We ran PET-OMat-S (machine-learned potential) on BaSn<sub>2</sub>Ge<sub>2</sub> (space group I4/mmm) (remark: without LO-TO splitting) and found that its highest optical phonon frequency at Γ is 129 cm-1.
When La<sub>2</sub>Rh<sub>5</sub>B<sub>4</sub> (space group Fmmm) is calculated with BEEF-vdW, the density of states within about 0.4 eV of the Fermi energy is 0.367 states/eV per atom.
We ran HSEsol on ZrTa<sub>2</sub>Nb<sub>3</sub>(110) surface (space group P4/mmm) (t<sub>film</sub> = 7.0 Å) and found that its density of states within about 0.2 eV of the Fermi energy is 0.934 states/eV per atom.
When Mn substituting for Fe in Ru4FeAl3 (space group P4/mmm) (1 in 4) is calculated with HSE (remark: doubtful: it includes the strain energy of another functional's geometry), the ΔE<sub>sub</sub> is 0.07 eV.